First-principles data

Task: estimate the rSCAN result for a sheet of ZnSnI4Br2.
Answer: ionization energy 6.64 eV

Q: What does DFT-PBEsol give for a neutral Sc interstitial in rock-salt ScP (space group Fm-3m) (32-atom cell, P-rich)?
A: The defect formation enthalpy ΔH_f is 6.43 eV.

Q: What does HSE06@PBE give for In2Al2P3Sb (space group Pm)?
A: The calculated max. energy gap near E_F is 1.359 eV and the calculated ε(lowest unoccupied) − ε(highest occupied) is 1.359 eV.

Q: What does PW91 give for Ta substituting for Ti (TaTi) (site 2 of 2) in orthorhombic ordered Hf₀.₂₅Ti₀.₇₅O₂ (space group Immm) (1 in 9) (remark: doubtful)?
A: The cell spin magnetic moment is 0.022 μ_B and the largest single-site spin moment (m_max) is 0.004 μ_B.

Q: What does SevenNet-l3i5 (machine-learned potential) give for a (100) slab of orthorhombic Ga₂AlAs₂Sb (space group Pmn2₁) (4.1 Å film)?
A: The surface energy per unit area is 0.46 J m-2.

Task: estimate the HSE06@PBE result for a (100) slab of tetragonal Sr₂ZrSnO₆ (space group I4/m) (8.7 Å film).
Answer: calculated band gap 4.24 eV

Q: What does DFT-PBEsol give for Se substituting for P (SeP) in tetragonal ordered AlAs₀.₅P₀.₅ (space group P4̄m2) (1 in 8)?
A: The unit-cell parameter a is 3.949 angstrom, the c-axis lattice parameter is 5.576 angstrom, the average bond length at the dopant site (4 nearest neighbors) is 2.538 angstrom and the ΔV_atom/V_atom is 0.401 %.

Q: What does DFT-PBE give for a (101) slab of ThCr2Si2-type BaRu₂As₂ (4.0 Å film) (remark: doubtful: the gap is so narrow that the bands may be crossed or inverted)?
A: The calculated min. direct gap is 0.114 eV.

Q: What does PBEsol+D3(BJ) give for the neutral O vacancy (VO) (site 2 of 3) in monoclinic GeSi₂O₆ (space group C2) (36-atom cell, from the pure elements) (remark: doubtful: it includes the strain energy of another functional's geometry)?
A: The defect formation enthalpy ΔH_f is 4.21 eV.

Q: What does DFT-r2SCAN give for a (112̄0) slab of hexagonal BeZrB (space group P6̄m2) (5.1 Å film)?
A: The surface energy per unit area is 3.03 J m-2.

Q: What does DFT (LDA) give for a sheet of rhombohedral GeBiSbTe₄ (space group R3m) (1 layer) (remark: doubtful)?
A: The electron affinity χ is 4.97 eV.

Q: What does PET-OMat-S (machine-learned potential) give for a (112̄0) slab of rhombohedral FePd (iron palladium) (space group R3̄m) (4.1 Å film)?
A: The surface energy per unit area is 1.73 J m-2.